DFT results

HSE06 ΔSCF on r2SCAN+rVV10 geometries run on amorphous HfO₂ with a surface fluorine density of 6.7 nm⁻², surface Hf atom (bonded to 7 O, and to O of the adsorbate; 4.6 Å below the adsorbate-free surface's top heavy atom) beside reacted HCOOH (split into CHO2 (on Hf) and H (on O)), areal coverage of 0.84 per square nanometer (remark: its lab check passed, but had no case like this; one small patch, and a learned potential made the glass; the surface is metastable, as it has a lower form; its calibration, in a metal, may not carry over; other products may be lower; less sure for a transition metal in a compound) finished: core-level Hf 4f7/2 binding energy (from the vacuum level of the adsorbate-free surface, calibrated to one measured line) = 21.70 eV